Relaxed structures from a DFT study of the aqueous cleavage of the Si-N bond of SiF3-N(SiH3)2 (a cluster model of silicon nitride) by HF; 2 further explicit waters

They can include metastable forms and fragments. Learned potentials proposed many of the starting structures.

The reactants' complex (4 F, 11 H, 1 N, 2 O and 3 Si atoms, singlet), relaxed in B3LYP-D4 in a continuum of water:
21
pbc="F F F"
F -0.882 1.812 1.028
Si -0.967 1.622 -0.554
F -0.437 3.028 -1.101
F -2.504 1.578 -0.947
N -0.052 0.367 -1.186
Si -0.706 -1.12 -1.892
Si 1.716 0.5 -1.233
F -2.228 -0.727 0.728
O -0.389 -1.678 2.001
O 1.28 0.365 2.531
H 0.106 -1.378 -3.108
H -0.534 -2.268 -0.976
H -2.122 -0.927 -2.257
H 2.283 -0.803 -0.817
H 2.114 1.576 -0.3
H 2.171 0.819 -2.605
H -1.467 -1.128 1.258
H 0.095 -2.305 1.439
H 0.26 -0.952 2.211
H 0.771 1.162 2.311
H 1.494 0.458 3.473

The products' complex (4 F, 11 H, 1 N, 2 O and 3 Si atoms, singlet), relaxed in B3LYP-D4 in a continuum of water:
21
pbc="F F F"
F -2.558 -1.962 -1.002
Si -1.273 -1.079 -1.5
F -0.73 -2.391 -2.418
F -1.855 0.24 -0.599
N 0.33 0.907 1.248
Si 0.904 2.367 0.304
Si -1.265 1.042 2.148
F -1.468 -0.204 -2.87
O 0.131 -1.016 -0.62
O 2.155 -2.768 -0.984
H 0.868 3.502 1.247
H 2.271 2.046 -0.148
H -0.047 2.528 -0.807
H -1.866 -0.3 2.196
H -0.882 1.518 3.492
H -2.072 2.051 1.442
H 2.151 -3.196 -1.855
H 0.271 0.096 0.549
H 0.851 -1.671 -0.807
H 3.02 -2.332 -0.931
H 1.064 0.622 1.914

An intermediate (4 F, 11 H, 1 N, 2 O and 3 Si atoms, singlet), relaxed in B3LYP-D4 in a continuum of water:
21
pbc="F F F"
F -1.978 0.236 0.535
Si -1.236 0.241 -0.935
F -2.132 -0.337 -2.169
F -1.833 1.797 -1.21
N 0.412 0.728 -1.129
Si 1.689 -0.461 -1.28
Si 0.78 2.442 -1.208
F -0.754 -1.412 -0.609
O -0.145 -2.393 1.701
O -0.914 -0.467 3.037
H 2.922 0.255 -1.689
H 1.978 -1.161 -0.004
H 1.387 -1.469 -2.323
H 0.212 3.184 -0.058
H 0.327 3.075 -2.471
H 2.256 2.579 -1.141
H -0.365 -2.086 0.773
H -0.456 -1.588 2.352
H 0.826 -2.477 1.751
H -1.419 0.015 2.353
H -1.558 -0.702 3.726

An intermediate (4 F, 11 H, 1 N, 2 O and 3 Si atoms, singlet), relaxed in B3LYP-D4 in a continuum of water:
21
pbc="F F F"
F 1.305 -0.994 -2.29
Si 0.596 -1.457 -0.905
F -1.029 -1.54 -0.798
F 1.479 -1.68 0.433
N 0.461 0.427 -0.428
Si 2.007 1.357 -0.648
Si -0.971 1.29 -1.149
F 0.697 -3.053 -1.324
O -2.182 -1.484 1.963
O -0.207 0.403 2.304
H 1.992 1.903 -2.019
H 1.992 2.44 0.356
H 3.142 0.439 -0.436
H -0.647 2.733 -1.108
H -1.117 0.83 -2.542
H -2.151 0.993 -0.32
H 0.266 0.427 0.611
H -2.009 -2.315 2.431
H -2.06 -1.701 1.024
H -0.944 -0.254 2.273
H -0.62 1.237 2.575

An intermediate (4 F, 11 H, 1 N, 2 O and 3 Si atoms, singlet), relaxed in B3LYP-D4 in a continuum of water:
21
pbc="F F F"
F 0.53 -1.394 1.983
Si -0.311 -0.129 1.283
F -1.549 -0.185 2.399
F -1.126 -1.138 0.219
N 1.135 0.015 -0.096
Si 0.653 -0.571 -1.747
Si 2.726 -0.661 0.465
F 0.518 1.043 2.145
O -3.401 1.002 -0.797
O -1.138 1.29 0.386
H 1.757 -0.163 -2.648
H 0.568 -2.041 -1.713
H -0.595 0.086 -2.167
H 2.659 -2.129 0.344
H 3.024 -0.199 1.829
H 3.739 -0.132 -0.478
H 1.281 1.031 -0.192
H -3.275 0.614 -1.679
H -3.989 0.383 -0.334
H -1.165 2.133 0.867
H -2.041 1.145 -0.069
